Calculated properties

rev-vdW-DF2 run on CHCHCCHC adsorbed on Ir(100) finished: d_min(C–Ir), adsorbate C to surface Ir = 1.93 angstrom, d_max(C-C) within the adsorbate = 1.45 angstrom, largest C-H bond length inside the adsorbate = 1.10 angstrom